DFT results

orthorhombic GeSi₃O₈ (space group Cmmm, No. 65), -0.8% isotropic strain within the (001) plane by PET-OMAD-S+D3(BJ) (machine-learned potential) -> energy relative to the unstrained cell 1.630 meV/atom, mean in-plane stress, positive in tension -4.115 GPa
rhombohedral CoNiO₂ (cobalt nickel oxide) (space group R3̄m, No. 166), (112̄0)-plane biaxial strain: +2.4%, cell clamped out of plane by rigid-ion Morse (force field) -> energy relative to the unstrained cell 13.20 meV/atom, mean in-plane stress, positive in tension 8.857 GPa
cubic intermetallic YScFe₄ (space group F4̄3m, No. 216), -0.5% isotropic strain within the (001) plane by SevenNet-l3i5 (machine-learned potential) -> energy relative to the unstrained cell 0.318 meV/atom, mean in-plane stress, positive in tension -0.681 GPa
tetragonal CuGaI₄ (copper gallium iodide) (space group I4̄, No. 82), +1.5% isotropic strain within the (001) plane by DFT-PBE -> energy relative to the unstrained cell 0.571 meV/atom, mean in-plane stress, positive in tension 0.078 GPa
CoNi4Si10 (space group Immm), +1.2% biaxial strain in the (001) plane by GFN1-xTB (tight binding) -> energy relative to the unstrained cell 1.857 meV/atom, mean in-plane stress, positive in tension 1.438 GPa
orthorhombic Sc₂In₃AlN₆ (scandium indium aluminum nitride) (space group Fmmm, No. 69), strained +0.75% in shear between [010] and [001] by DFT-r2SCAN -> energy relative to the unstrained cell 0.320 meV/atom, shear stress 1.170 GPa
Hf₆S₁₀TeSe, sheet, biaxial in-plane strain ε = +1% by DFT-PBE -> energy relative to the unstrained cell 1.890 meV/atom, mean in-plane stress, positive in tension 0.870 N/m
monoclinic Sc₂InN₃ (scandium indium nitride) (space group C2/m, No. 12), (001)-plane biaxial strain: +2.4%, cell clamped out of plane by PET-MAD-S 1.6 (machine-learned potential) -> energy relative to the unstrained cell 17.97 meV/atom, mean in-plane stress, positive in tension 9.543 GPa
SrBaZr2O6 (space group P4/mmm), -0.75% uniaxial strain along [100] by DFT-r2SCAN -> energy relative to the unstrained cell 0.863 meV/atom, uniaxial stress, positive in tension -2.323 GPa
tetragonal Ba₃ZrTi₂O₉ (barium zirconium titanium oxide) (space group P4mm, No. 99), uniaxially strained by +2.4% along [100], zero transverse strain by PET-OMat-S (machine-learned potential) -> energy relative to the unstrained cell 5.904 meV/atom, uniaxial stress, positive in tension 5.479 GPa
fluorite-type nickel disilicide, -1.6% isotropic strain within the (110) plane by PET-OMAD-S (machine-learned potential) -> energy relative to the unstrained cell 4.847 meV/atom, mean in-plane stress, positive in tension -3.679 GPa
trigonal CaBe₂As₂ (calcium beryllium arsenide) (space group P3̄m1, No. 164), [0001] axis strained uniaxially by +1% by DFT-r2SCAN -> energy relative to the unstrained cell 0.756 meV/atom, uniaxial stress, positive in tension 1.412 GPa